Calculated properties

When BaMg4Au [Pmma] is calculated with r2SCAN, the C44 is 23.0 GPa, the C55 is 14.1 GPa and the C66 is 31.7 GPa.

We ran r2SCAN+rVV10 on F6 Ge1 Hg3 Se2 [P-3m1, no. 164] and found that its CBM effective mass is 0.65 m_0.

When BaAg2O4 [I41/a] is calculated with r2SCAN, the dE_g/dP is 11.8 meV/GPa, the calculated V(dE_g/dV) is -1.06 eV, the calculated aV (lowest direct gap) is -1.76 eV and the modulus of hydrostatic compression is 90.1 GPa.

We ran r2SCAN+rVV10 on barium antimonide (BaSb) [P-6m2, no. 187] and found that its CBM effective mass is 0.14 m_0.

We ran r2SCAN+rVV10 on rubidium copper vanadium telluride (RbCuVTe3) [P21/m, no. 11] and found that its Rb 4p orbital occupancy per atom is 6.0, its rubidium 4p band centre (filled states only, valence band top at zero) is -11.69 eV, its Cu 3d orbital occupancy per atom is 9.8, its copper 3d band centre (filled states only, valence band top at zero) is -2.72 eV, its V 3d orbital occupancy per atom is 3.8 and its vanadium 3d band centre (filled states only, valence band top at zero) is -1.39 eV.

We ran r2SCAN+rVV10 on strontium rhodium bismuth nitride (Sr2RhBiN) [P4/mmm, no. 123] and found that its lightness (L*) is 74, its CIE a* is -2, its yellowness (b*) is 2 and its CIE 1976 a,b chroma is 3.

We ran r2SCAN on the Sc-Ag-In compound Sc8Ag2In [C2/m, no. 12] and found that its average QTAIM atomic volume of Sc is 16.6 Å^3, its average QTAIM atomic volume of Ag is 36.0 Å^3 and its average QTAIM atomic volume of In is 43.2 Å^3.

When the Pa-Pt-Cu compound PaPtCu [P63/mmc, no. 194] is calculated with r2SCAN, the product of resistivity and electron mean free path along the least favourable axis is 20.9 ×10⁻¹⁶ Ω m².

We ran r2SCAN on EuTeO4 [P2] and found that its Eu 5d orbital occupancy per atom is 0.9, its Eu 5d-band center vs. EF (occupied states) is -4.38 eV, its Eu 4f orbital occupancy per atom is 6.5, its Eu 4f-band center vs. EF (occupied states) is -0.82 eV, its Te 5s orbital occupancy per atom is 1.0 and its Te 5s-band center vs. EF (occupied states) is -10.07 eV.

When C10H21ClN2O [P21] is calculated with r2SCAN+rVV10 shifted to the HSE06 gap, the static refractive index n(0) is 1.66, the high-frequency dielectric constant is 2.77, the index of refraction n for 589 nm light is 1.70, the long-wavelength Δn is 0.024, the optical birefringence at 589 nm is 0.042 and the Abbe's number is 25.

When HfZrRhCu [F-43m] is calculated with r2SCAN, the formation enthalpy is -0.47 eV atom⁻¹.

We ran r2SCAN shifted to the HSE06 gap on C1 Na1 O3 Tl1 [C2/m, no. 12] and found that its principal refractive index at 589 nm (45° from a) is 1.77, its nb(589 nm) is 2.02 and its principal refractive index at 589 nm (axis inclined 15° to c) is 2.15.